With PBEsol+D3(BJ), we obtain for SnSSe (space group Pccm, orthorhombic) an energy relative to the Ima2 order with 71% unlike pairs of 1.525 meV/atom.
With BEEF-vdW, we obtain for CdHgBeTe3 (space group I4mm, tetragonal) (under 1 GPa) a volume of 26 Å³ per atom.
With BEEF-vdW, we obtain for CuAgSbO3 (space group Pc, monoclinic) (cell parameters taken from CuAgBiO3) (remark: doubtful) a hole mass (harmonic mean over directions) of 1.946 m_e.
Calculations on Bi2Sb2O3 (space group R-3m, rhombohedral) with r2SCAN+D3(BJ) yield a formation energy of -0.7 eV per atom.
With rev-vdW-DF2, we obtain for Hf2TiS5Se (space group P3m1) a formation energy of -1.6 eV per atom.
Calculations on EuRh2 (space group Fd-3m, cubic) with BEEF-vdW yield a density of states within about 0.2 eV of the Fermi level of 2.661 states/eV per atom, a spin polarisation near the Fermi level of 75.08 % and a largest spin moment on one atom of 6.511 μB.
Calculations on Ti3C2Si MAX phase (strained +0.75% in shear between [11-20] and [0001]) with CHGNet 0.3.0 (machine-learned potential) yield an energy relative to the unstrained cell of 0.154 meV/atom and a shear stress of 0.572 GPa.
With HISS, we obtain for Pd5Ag2Te (space group I4mm, tetragonal) (-2.4% uniaxial deformation along [001]) a density of states within about 0.2 eV of the Fermi level of 0.222 states/eV per atom, an energy relative to the unstrained cell of 2.914 meV/atom and a uniaxial stress, positive in tension of -2.468 GPa.
Calculations on LaY2ScP4 (space group Imma, orthorhombic) (-0.75% isotropic strain within the (001) plane) with r²SCAN yield an energy relative to the unstrained cell of 1.474 meV/atom and a mean in-plane stress, positive in tension of -1.324 GPa.
Calculations on CoCuO4 (space group Cmmm, orthorhombic) (cell parameters taken from IrCuO4) with GGA-PBEsol (remark: doubtful) yield a bulk modulus of 62 GPa.
Calculations on BaCo2Ge2 (space group I4/mmm, tetragonal) with PBEsol+DMFT yield a largest lasting moment of a d shell in the paramagnet of 0.104 μB, a largest instantaneous moment of a d shell of 1.398 μB and a mass enhancement of the quasiparticles of 1.264.
With r²SCAN, we obtain for In3Al2N4Sb (space group R3m, rhombohedral) a density of 5.758 g/cm³, a mean distance to the nearest neighbour of 2.115 Å, a lattice constant a of 3.531 Å, a lattice constant c of 46.15 Å and a mean distance from the N site to its 4 nearest neighbours of 2.137 Å.
With PET-OMat-S (machine-learned potential), we obtain for Fe4Co2PtNi3 (space group Amm2, orthorhombic) (under 6 GPa) a volume of 11 Å³ per atom.
With GGA-PBEsol, we obtain for HfGe7N8O4 (space group Imm2, orthorhombic) a lowest optical phonon at the zone centre (negative if imaginary) of -644.2 cm⁻¹.
With r2SCAN+rVV10, we obtain for Co2FeNi6 (space group C2/m) a calculated band gap of 0.0 eV.
With GGA-PBEsol, we obtain for ordered Sn1.5Si1.5Pb2 (space group Imm2, orthorhombic) a density of states within about 0.2 eV of the Fermi level of 0.216 states/eV per atom.
With GGA-PBEsol, we obtain for Gd2MoO6 (space group I-42m, tetragonal) a volume of 15 Å³ per atom.
With mBEEF, we obtain for Zn4Pd2GaAl (space group P-6m2) (remark: doubtful: it includes the strain energy of another functional's geometry) a formation energy of -0.4 eV per atom.
With r²SCAN, we obtain for CO2 (space group R-3c, rhombohedral) (under 1 GPa) an electron effective mass of 0.70 electron masses.
With GGA-PBEsol, we obtain for MnAl2Ge (space group Cmcm, orthorhombic) (-1.5% isotropic strain within the (010) plane) a volume of 14 Å³ per atom.
With HSE06, we obtain for BaPb2Te3 (space group P-3m1, trigonal) (+1% isotropic strain within the (0001) plane) a calculated band gap of 1.8 eV.
With r²SCAN, we obtain for Co2PdPtNi5 (space group P1, triclinic) a density of states within about 0.4 eV of the Fermi level of 0.968 states/eV per atom, a spin polarisation near the Fermi level of -72.61 % and a largest spin moment on one atom of 2.113 μB.
With HISS, we obtain for HfZr3Co4Pt4In4 (space group P-43m) (spins up-up-down-down) (remark: doubtful) an energy relative to the parallel start of 5.457 meV per Co atom.
With GFN1-xTB (tight binding), we obtain for Ga3BAs4 (space group Cm, monoclinic) a shear modulus (Hill average) of 35.57 GPa, a Young's modulus (Hill average) of 91.34 GPa, a Poisson's ratio (Hill average) of 0.284, a Vickers hardness (empirical estimate) of 5.371 GPa, a longitudinal speed of sound in a polycrystal of 4.793 km/s and a transverse speed of sound in a polycrystal of 2.632 km/s.
With GGA-PBEsol, we obtain for Tl2SnCl6 (space group Fm-3m, cubic) ((001) biaxial strain, ε∥ = +1.5%, ε⊥ = 0) (remark: doubtful) a hole mass (harmonic mean over directions) of 1.506 m_e.
Calculations on Zr3Co3Zn2Hg (space group Amm2) (-3% biaxial strain in the (001) plane) with r²SCAN yield a density of states within about 0.4 eV of the Fermi level of 0.674 states/eV per atom, a spin polarisation near the Fermi level of -11.32 % and a largest spin moment on one atom of 1.536 μB.
With r²SCAN, we obtain for BaAg2ZnSn (space group Imm2, orthorhombic) a density of states within about 0.2 eV of the Fermi level of 0.329 states/eV per atom.
With HSE06, we obtain for LuTaO4 (space group I4_1/a, tetragonal) a calculated smallest direct gap of 6.141 eV.
With GGA-PBEsol, we obtain for ScSnBr5 (space group Immm, orthorhombic) a volume of 35 Å³ per atom.
Calculations on HfZrTaS6 (space group R3, rhombohedral) with r2SCAN+D3(BJ) yield a volume of 21 Å³ per atom.
With r2SCAN+D3(BJ), we obtain for GaSH (space group P1, triclinic) a formation energy of -0.5 eV per atom.
Calculations on FeNi2Te4 (space group C2/m, monoclinic) (+1% isotropic strain within the (100) plane) with MVS yield a density of states within about 0.2 eV of the Fermi level of 0.779 states/eV per atom, a spin polarisation near the Fermi level of -29.74 % and a largest spin moment on one atom of 2.511 μB.